Calculated properties

Task: estimate the GGA-PBEsol result for NiBa₂P₂ (I4/mmm, no. 139).
Answer: spin polarization around the Fermi energy -14.39 % and maximum atom-resolved spin moment 0.451 μ_B

Q: What does optB88-vdW give for SnFe₂BaO₆ (P4/mmm, no. 123)?
A: The spin polarization around the Fermi energy is 8.46 % and the maximum atom-resolved spin moment is 2.849 μ_B.

Task: estimate the r²SCAN result for Pt₇Co (Fm3̄m, no. 225) (+1% biaxial strain in the (001) plane).
Answer: spin polarization around the Fermi energy -15.65 %, maximum atom-resolved spin moment 2.370 μ_B, orbital moment m_orb of the most strongly magnetic element 0.048 μ_B, strain energy 2.631 meV atom⁻¹ and mean in-plane stress σ∥ (positive = tensile) 2.776 GPa

Task: estimate the GGA-PBEsol result for CoRu₄V₅ (P4/mmm, no. 123) (-2.25% biaxial strain in the (001) plane, other dimensions held).
Answer: spin polarization around the Fermi energy -2.70 %, maximum atom-resolved spin moment 0.870 μ_B, strain energy 25.91 meV atom⁻¹ and mean in-plane stress σ∥ (positive = tensile) -14.89 GPa

Q: What does LDA give for Cu₃TeF₈ (C222, no. 21) (remark: doubtful: the smearing may have much effect on the result)?
A: The spin polarization around the Fermi energy is -36.66 % and the maximum atom-resolved spin moment is 0.271 μ_B.

Task: estimate the GGA-PBEsol result for InZnCe (P6₃/mmc, no. 194) (+2.25% biaxial strain in the (11-20) plane, other dimensions held).
Answer: spin polarization around the Fermi energy 60.18 %, maximum atom-resolved spin moment 0.759 μ_B and mean in-plane stress σ∥ (positive = tensile) 2.797 GPa

Q: What does r²SCAN give for CoSr₂PO₆ (Fm3̄m, no. 225)?
A: The spin polarization around the Fermi energy is -100 %, the elastic constant C44 is 103.7 GPa and the maximum atom-resolved spin moment is 2.941 μ_B.

Task: estimate the BEEF-vdW result for RuSrBa₂S₆ (I4/m, no. 87).
Answer: spin polarization around the Fermi energy -10.63 % and maximum atom-resolved spin moment 0.106 μ_B

Q: What does GGA-PBEsol give for PbRuBa₂S₆ (P4/mmm, no. 123) (at 1 GPa) (remark: doubtful)?
A: The spin polarization around the Fermi energy is -40.57 %.

Task: estimate the r²SCAN result for Fe₂MnTa₃ (P4/mmm, no. 123).
Answer: spin polarization around the Fermi energy 52.33 %, modulus of rigidity (Hill average) 95.67 GPa, VRH-averaged elastic modulus E 251.0 GPa, elastic constant C11 390.2 GPa, elastic constant C12 132.5 GPa and elastic constant C13 150.6 GPa

Q: What does GGA-PBEsol give for Ga₂Au₂Ce (I4/mmm, no. 139) (on the lattice of CeAu2Si2)?
A: The spin polarization around the Fermi energy is 51.57 %.

Q: What does MS-PBEl give for TiTaCa₂O₆ (R3, no. 146) (on the lattice of Ca2TaPbO6)?
A: The spin polarization around the Fermi energy is 100 % and the maximum atom-resolved spin moment is 0.788 μ_B.

Q: What does HSE give for GaAlCo₆Si₄ (P6/mmm, no. 191) (remark: doubtful)?
A: The spin polarization around the Fermi energy is -0.94 %.

Task: estimate the WC result for Al₃CoRh₂ (P4/mmm, no. 123) (remark: doubtful: the smearing may have much effect on the result).
Answer: spin polarization around the Fermi energy 9.06 % and maximum atom-resolved spin moment 0.188 μ_B

Task: estimate the GGA-PBEsol result for AlIrFe₆ (R3̄m, no. 166).
Answer: spin polarization around the Fermi energy -22.81 %, modulus of rigidity (Hill average) 82.78 GPa, VRH-averaged elastic modulus E 218.4 GPa, elastic constant C11 361.0 GPa, elastic constant C12 143.4 GPa and elastic constant C13 101.4 GPa

Task: estimate the GGA-PBEsol result for Hf3Co4Al (R-3m) (on the lattice of Hf3Ru4Al) (remark: doubtful: two programs disagree under PBEsol).
Answer: spin polarization around the Fermi energy 46.64 %

Task: estimate the GGA-PBEsol result for Zr4CrN5 (R-3m) (+1.2% uniaxial strain along [0001]).
Answer: spin polarization around the Fermi energy -15.66 % and applied uniaxial stress (σ > 0 for tension) 3.906 GPa

Q: What does r²SCAN give for HgNiPt₄ (P4/mmm, no. 123) (remark: doubtful)?
A: The spin polarization around the Fermi energy is -27.04 %.

Q: What does LDA give for VZrS₂Se₂ (P3̄m1, no. 164) (+2% biaxial strain in the (0001) plane)?
A: The spin polarization around the Fermi energy is 61.46 % and the maximum atom-resolved spin moment is 1.076 μ_B.

Q: What does GGA-PBEsol give for AlCu₄Ni₂ (R3m, no. 160) (-1.6% biaxial strain in the (0001) plane) (remark: doubtful)?
A: The spin polarization around the Fermi energy is -20.46 %.

Q: What does TASK give for Co7In (Fm-3m)?
A: The spin polarization around the Fermi energy is -74.07 % and the maximum atom-resolved spin moment is 1.999 μ_B.

Task: estimate the r²SCAN result for NiAlO₃ (R3c, no. 161) (remark: doubtful: two programs disagree under PBEsol).
Answer: spin polarization around the Fermi energy 100 %

Q: What does GGA-PBEsol give for SnSiMn₆Ge₄ (P6/mmm, no. 191)?
A: The spin polarization around the Fermi energy is 16.88 % and the maximum atom-resolved spin moment is 1.921 μ_B.

Q: What does GGA-PBEsol give for Ce2AgAuGe2 (P3m1)?
A: The spin polarization around the Fermi energy is 91.53 % and the maximum atom-resolved spin moment is 0.823 μ_B.

Q: What does r²SCAN give for GaCo₂La (P6₃/mmc, no. 194)?
A: The spin polarization around the Fermi energy is -41.60 % and the maximum atom-resolved spin moment is 1.640 μ_B.

Q: What does r2SCAN+rVV10 give for PdPt₂Fe₈Mn (Amm2, no. 38) (+2.25% shear strain between [001] and [010]) (remark: not the ground state)?
A: The spin polarization around the Fermi energy is -58.17 % and the maximum atom-resolved spin moment is 3.857 μ_B.

Task: estimate the GGA-PBEsol result for IrMnLiO₆ (P3̄1c, no. 163) (remark: doubtful).
Answer: spin polarization around the Fermi energy -7.39 %, maximum atom-resolved spin moment 2.110 μ_B and E − E(P312 ordering) -1.606 meV atom⁻¹

Q: What does LDA give for MnNi₃La₂Si₄ (P4̄m2, no. 115) (on the lattice of La2Ni3MnGe4) (remark: doubtful)?
A: The spin polarization around the Fermi energy is 17.94 %.

Q: What does LDA give for Pt₃VSe₆Te₂ (P3m1, no. 156) (+2% uniaxial strain along [11-20], other dimensions held)?
A: The spin polarization around the Fermi energy is 48.33 % and the maximum atom-resolved spin moment is 1.550 μ_B.

Task: estimate the r²SCAN result for ZrFe₂Cu₆S₈ (P4̄m2, no. 115) (remark: not the ground state).
Answer: spin polarization around the Fermi energy 28.41 % and maximum atom-resolved spin moment 3.220 μ_B

Task: estimate the GGA-PBEsol result for Ir₂FeHf₃ (P4/mmm, no. 123) (+2.4% biaxial strain in the (001) plane).
Answer: spin polarization around the Fermi energy 20.46 %, maximum atom-resolved spin moment 0.859 μ_B, strain energy 14.27 meV atom⁻¹ and mean in-plane stress σ∥ (positive = tensile) 7.033 GPa

Task: estimate the GGA-PBEsol result for MoV₂O₆ (P3̄1m, no. 162) (on the lattice of Ta2MoO6).
Answer: spin polarization around the Fermi energy 94.61 % and maximum atom-resolved spin moment 1.458 μ_B